| compound | space group | system | theory | remark | result |
|---|---|---|---|---|---|
| 4H-SiC | P63mc | (10-10) surface, 10.7 Å film, hydrogen-capped | PBE | - | surface energy relative to the bulk and H2 molecules -0.078 J/m² |
| rhombohedral GaAlO3 | R3m | - | PBEsol | - | formation energy -2.51 eV per atom |
| orthorhombic AuP2I | Pmma | - | LDA | doubtful: it includes the strain energy of another functional's geometry | formation energy 0.05 eV per atom |
| IrO2 | P42/mnm | neutral B interstitial, 24-atom cell, Ir-rich | PBEsol | - | formation energy 0.51 eV |
| body-centered tetragonal In | - | - | PBE | - | density of states within about 0.4 eV of the Fermi level 0.490 states/eV per atom |
| trigonal SnSi2CGe2(11-20) | P3m1 | 5.7 Å thick film | PBEsol | - | mean distance to the nearest neighbour 2.190 Å; distance between the film's outermost nuclei 4.818 Å; shortest distance between two atoms 1.792 Å |
| Ge2CSi3N8 | Pm | - | SevenNet-l3i5 (machine-learned potential) | - | formation energy -0.39 eV per atom |
| InAlAsSb | R3m | - | PBEsol | - | density of states within about 0.4 eV of the Fermi level 0.068 states/eV per atom |
| orthorhombic Mg7ZnS8 | Cmmm | - | r2SCAN | - | calculated widest gap near the Fermi level 2.439 eV; calculated gap between filled and empty levels 2.439 eV |
| Au2AgSn3 | P-6m2 | - | MACE-MPA-0 (machine-learned potential) | - | elastic constant C44 16.54 GPa; highest zone-centre vibration of the computed cell 150.5 cm⁻¹; Poisson's ratio (Hill average) 0.407; longitudinal speed of sound in a polycrystal 2.838 km/s; transverse speed of sound in a polycrystal 1.123 km/s; elastic Debye temperature 131.5 K |
| rhombohedral GaAl4As4Sb | R3m | - | PBE | - | calculated widest gap near the Fermi level 0.515 eV; calculated gap between filled and empty levels 0.515 eV |
| trigonal MoCrC2(10-10) | P-3m1 | 4.9 Å thick film | PBEsol | doubtful | surface energy 2.54 J/m² |
| orthorhombic NiAuSn8(010) | C222 | 5.7 Å thick film | PET-OMat-S (machine-learned potential) | - | surface energy 0.28 J/m² |
| MoSiC2 | P63mc | (11-20) surface, 6.2 Å film | optB88-vdW | - | density of states within about 0.2 eV of the Fermi level 0.462 states/eV per atom |
| orthorhombic Sr3As4(010) | Fdd2 | 4.4 Å thick film | SCAN | - | ionization energy 3.51 eV |
| orthorhombic AgCu5Sn2 | Pmm2 | Li on the Ag site, 1 out of 4 | vdW-DF-C09 | - | density of states within about 0.4 eV of the Fermi level 0.258 states/eV per atom |